Ga2Sc (space group P6/mmm) by r²SCAN (remark: without LO-TO splitting) => highest optical phonon frequency at Γ 248 cm-1
CuSc2ZrO (space group P4/mmm) by MACE-MPA-0 (machine-learned potential) => stiffness matrix element C44 56.86 GPa, ν_VRH 0.288, polycrystalline longitudinal sound velocity 5.898 km/s, vt (polycrystal) 3.220 km/s, elastic-constant Debye temperature TD 418.5 K